{"formula": "CuRbTe(100) surface", "sg": "Cmcm, orthorhombic", "xc": "r2SCAN", "specific surface energy [J/m^2]": 0.15}
{"formula": "BeAg₂₄Ca₇F₄₈(110) surface", "sg": "Cm, monoclinic", "xc": "r2SCAN", "remark": "perhaps lowered by a distortion", "specific surface energy [J/m^2]": 0.35}
{"formula": "VO₂(110) surface", "sg": "P2₁/c, monoclinic", "xc": "r2SCAN", "specific surface energy [J/m^2]": 0.60}
{"formula": "NaBa12Ag6", "sg": "Im-3", "case": "(110) surface", "xc": "r2SCAN", "specific surface energy [J/m^2]": 0.35}
{"formula": "Co₃Fe₁₃(210) surface", "sg": "P4/mmm, tetragonal", "xc": "r2SCAN", "specific surface energy [J/m^2]": 2.70}
{"formula": "CuLaI₄(100) surface", "sg": "P4/nbm, tetragonal", "xc": "r²SCAN+D4", "specific surface energy [J/m^2]": 0.18}
{"formula": "TaAlCaSrO₆(110) surface", "sg": "I4̄, tetragonal", "xc": "r2SCAN", "specific surface energy [J/m^2]": 1.40}
{"formula": "NiSc₃(031) surface", "sg": "Pnma, orthorhombic", "case": "no spin", "xc": "r2SCAN", "specific surface energy [J/m^2]": 1.42}
{"formula": "TiZr₂Si₂(100) surface", "sg": "P4/mbm, tetragonal", "xc": "r2SCAN", "specific surface energy [J/m^2]": 2.11}
{"formula": "Hf₂Pb₃O₁₀(110) surface", "sg": "Pbcn, orthorhombic", "xc": "r2SCAN", "specific surface energy [J/m^2]": 1.20}
{"formula": "Al₁₂Cd₄Mg₁₃(110) surface", "sg": "I4̄3m, cubic", "xc": "PBEsol", "specific surface energy [J/m^2]": 0.75}
{"formula": "WCs₂O₄(011) surface", "sg": "Pnma, orthorhombic", "xc": "r²SCAN+rVV10", "specific surface energy [J/m^2]": 0.36}
{"formula": "Zn₄CuBa₄Cs₂Ge₄Si₂₅(001) surface", "sg": "I4̄, tetragonal", "xc": "r2SCAN", "specific surface energy [J/m^2]": 0.91}
{"formula": "RbAlGeO4", "sg": "P31c", "case": "(0001) surface", "xc": "r2SCAN", "remark": "may be polar", "specific surface energy [J/m^2]": 1.33}
{"formula": "epsilon-TiO(112̄0) surface", "xc": "r2SCAN", "specific surface energy [J/m^2]": 1.86}
{"formula": "Sn₆Cu₃Co₈Zr₇Sc₃Li₄Sb₄(010) surface", "sg": "Cm, monoclinic", "case": "no spin", "xc": "r2SCAN", "specific surface energy [J/m^2]": 1.57}
{"formula": "MgCl₂(110) surface", "sg": "P4₂/mnm, tetragonal", "xc": "r2SCAN", "specific surface energy [J/m^2]": 0.23}
{"formula": "W₂K₂O₇(011) surface", "sg": "Cmce, orthorhombic", "xc": "r2SCAN", "remark": "perhaps lowered by a distortion", "specific surface energy [J/m^2]": 0.39}
{"formula": "LiPrSiO4", "sg": "I-4", "case": "(110) surface", "xc": "r2SCAN", "specific surface energy [J/m^2]": 0.98}
{"formula": "CaNiGe3", "sg": "Pm-3n", "case": "(110) surface, no spin", "xc": "r2SCAN", "specific surface energy [J/m^2]": 0.68}
{"formula": "Sc4TaC4", "sg": "C2/m", "case": "(001) surface", "xc": "r2SCAN", "specific surface energy [J/m^2]": 1.34}
{"formula": "PtHf₂N(011) surface", "sg": "Cmcm, orthorhombic", "xc": "r2SCAN", "specific surface energy [J/m^2]": 1.97}
{"formula": "CuAu2NbSe4", "sg": "P-42m", "case": "(111) surface", "xc": "r²SCAN+rVV10", "remark": "may be polar", "specific surface energy [J/m^2]": 0.65}
{"formula": "AlZn₇Cu₁₆BiSi₇Te₃₂(111̄) surface", "sg": "Cm, monoclinic", "xc": "r2SCAN", "specific surface energy [J/m^2]": 0.33}
{"formula": "MnMoNbZr₃Ge₃(010) surface", "sg": "P2₁2₁2₁, orthorhombic", "xc": "r2SCAN", "specific surface energy [J/m^2]": 1.99}
{"formula": "InCaPTe(213̄0) surface", "sg": "P6₃mc, hexagonal", "xc": "r²SCAN+rVV10", "specific surface energy [J/m^2]": 0.52}
{"formula": "Al₂Ga₃Sc(101̄1) surface", "sg": "P3̄m1, trigonal", "xc": "r2SCAN", "specific surface energy [J/m^2]": 0.97}
{"formula": "ZrHfInLiS₆(111) surface", "sg": "C2, monoclinic", "xc": "r²SCAN+rVV10", "specific surface energy [J/m^2]": 0.59}
{"formula": "Li2TiN2", "sg": "Ibca", "case": "(011) surface", "xc": "r2SCAN", "specific surface energy [J/m^2]": 1.70}
{"formula": "PdInSn", "sg": "Cmce", "case": "(111) surface", "xc": "r2SCAN", "specific surface energy [J/m^2]": 0.80}
{"formula": "AlSr₃N₃(0001) surface", "sg": "P6₃/m, hexagonal", "xc": "r²SCAN+rVV10", "specific surface energy [J/m^2]": 0.72}
{"formula": "Pt₂BP₇F₂₄(101̄1) surface", "sg": "R3m, rhombohedral", "xc": "r²SCAN+rVV10", "specific surface energy [J/m^2]": 0.11}